Calculated properties

Ca$_{2}$Pd$_{6}$Ge$_{3}$(10$\bar{1}$0) surface (P$\bar{6}$2m), film thickness 18.9 Å by r2SCAN+SOC (remark: doubtful: it includes the strain energy of another functional's geometry) -> surface energy γ 1.04 J/m^2
SnSi3Ge4 (Fmm2), neutral Sn vacancy, 32-atom cell, from the pure elements by PET-OMAD-S (machine-learned potential) -> formation energy 2.35 eV